{"compound": "AlHg2KS4", "space_group": "#23", "system": "(100) slab, thickness t = 12.8 Å", "method": "DFT-r2SCAN", "CBM depth below vacuum [eV]": 4.0}
{"compound": "C16N8H48Br3Cl", "space_group": "#1", "method": "DFT-r2SCAN", "Voigt–Reuss–Hill shear modulus [GPa]": 5.54, "Young's modulus (Voigt–Reuss–Hill average) [GPa]": 14.29, "formation energy referenced to the P21/c phases of C4N2H12Br and C4N2H12Cl [meV atom⁻¹]": 0.218, "Poisson's ratio (Hill)": 0.291, "aggregate compressional wave velocity V_P [km/s]": 3.520, "v_t (polycrystal) [km/s]": 1.911}
{"compound": "Mg5LaAg4", "space_group": "P4/mmm", "system": "neutral Ag vacancy (site 1 of 2), 40-atom cell, from the pure elements", "method": "DFT-r2SCAN", "ΔE_f [eV]": 0.8}
{"compound": "In2Ti2N", "space_group": "#166", "method": "DFT-HSE06", "electronic density of states near the Fermi level (within about 0.4 eV) [states/eV per atom]": 0.409}
{"compound": "Y3Si", "system": "(010) film, about 14 Å thick", "method": "BEEF-vdW", "WF [eV]": 3.1}
{"compound": "ordered LiMg0.5Zn0.5N", "space_group": "#160", "system": "(11-20) slab, thickness t = 8.7 Å", "method": "DFT (LDA)", "calculated energy band gap [eV]": 1.0}
{"compound": "La8Sb3As2S3", "space_group": "C2/m", "method": "DFT-r2SCAN", "mean atomic volume [A^3/atom]": 30}
{"compound": "potassium dichloroiodate(I)", "space_group": "#15", "system": "(001) slab, thickness t = 4.3 Å", "method": "SG4", "CBM depth below vacuum [eV]": 3.4}
{"compound": "AlRu4Sc2Mg", "space_group": "#123", "system": "neutral Al vacancy, calculated in a cell of 32 atoms", "method": "HSE12s", "electronic density of states near the Fermi level (within about 0.4 eV) [states/eV per atom]": 0.412}
{"compound": "Sn2VNb4", "space_group": "#166", "system": "(10-11) slab, thickness t = 8.0 Å", "method": "DFT-r2SCAN", "WF [eV]": 3.8}
{"compound": "Co8Rh", "space_group": "#139", "method": "DFT-PBEsol", "unit cell dimension a [Å]": 7.455, "c-axis lattice parameter [Å]": 3.503, "theoretical density [g/cm^3]": 9.797, "average nearest-neighbor distance [Å]": 2.424, "Co–neighbour distance averaged over the 12 closest atoms [Å]": 2.478}
{"compound": "ordered Ta0.5Nb0.5WCo6", "space_group": "#25", "system": "neutral W vacancy (site 2 of 2), calculated in a cell of 32 atoms", "method": "r2SCAN+rVV10", "electronic density of states near the Fermi level (within about 0.4 eV) [states/eV per atom]": 0.735, "spin polarization around the Fermi energy [%]": -47.82, "total spin moment per cell [μ_B]": 17.62, "highest spin moment of any atom [μ_B]": 1.409}